First-principles data

formula, space group, functional, result
La₂ScPt₃Ga₄, P4̄m2, r2SCAN meta-GGA, "optical dielectric constant (real part, 633 nm) -5.5; Im(ε) at 633 nm 19"
LiMgPtSn, F4̄3m, r2SCAN meta-GGA, Im ε_inter at ħω = 0.5 eV 31; Im ε_inter at ħω = 0.75 eV 11; Im ε_inter at ħω = 1 eV 4.0; Im ε_inter at ħω = 1.25 eV 2.2; Im ε_inter at ħω = 1.5 eV 1.6; Im ε_inter at ħω = 2 eV 0.95
ordered YTe₀.₂S₀.₈, C2/m, r2SCAN meta-GGA, "optical dielectric constant (real part, 633 nm) -5.8; Im(ε) at 633 nm 3.7"
KTe₂F₉, P1̄, r2SCAN+rVV10 shifted to the HSE06 gap, principal refractive index at 589 nm (40° from a) 1.59; n at 589 nm along the indicatrix axis 46° from the crystallographic c axis 1.60; index of refraction at 30° to the b-axis for a wavelength of 589 nm 1.65
Sr₂Ni₃P₃, Immm, r2SCAN meta-GGA, nearest-neighbour Ni–P distance 2.22 Å; nearest-neighbour Sr–P distance 3.03 Å; nearest-neighbour Sr–Ni distance 3.07 Å
Ba2WO3F4, Cc, r2SCAN meta-GGA, ratio of bulk modulus to shear modulus 2.17; longitudinal sound velocity vL 4.15 km s⁻¹; transverse elastic wave velocity vt 2.21 km s⁻¹; average sound velocity 2.47 km s⁻¹; T_Debye 294 K; minimum lattice thermal conductivity κ_min 0.76 W/m·K
Ti₂Mn₃Si, P6₃/mmc, r2SCAN meta-GGA, ρ × λ (worst axis) 21.6 ×10⁻¹⁶ Ω m²; transport spin polarization 34 %
Ag₆InF₁₂, R3̄, r2SCAN meta-GGA, magnetic polarization J 0.12 T